monoclinic Hf8C3N4 (C2/m), Zr_Hf center (next to 1 C and 4 N), substituted fraction x = 1/16; r2SCAN; lattice constant a 9.140 Å; lattice constant b 9.162 Å; lattice constant c 6.465 Å; mean distance from the doped site to its 5 nearest neighbours 2.308 Å; change in volume per atom 0.288 %
MgPb2S3 (P-3m1); r2SCAN; lattice constant a 4.022 Å; lattice constant c 10.10 Å
CsCl-type RuSi, Hf_Ru center, substituted fraction x = 1/16; r2SCAN; lattice constant a 2.941 Å; mean distance from the doped site to its 8 nearest neighbours 2.643 Å; change in volume per atom 2.551 %
cubic PdZn3 (Pm-3m); r2SCAN; lattice constant a 3.819 Å; density 9.021 g/cm³; mean distance to the nearest neighbour 2.700 Å; shortest distance between two atoms 2.700 Å